Simulation summary

Q: What does optB86b-vdW give for rock-salt AgF (space group Fm-3m)?
A: The mean Fermi velocity ⟨vF⟩ is 2.073 10⁵ m/s.